Computed values

Compound  Space group  Functional  Mass density [g cm⁻³]  Cohesive energy Ec [eV atom⁻¹]  DOS at the Fermi level [per eV per atom]
Pd3Hg5Te  #62  r²SCAN+rVV10  12.47  2.37  0.31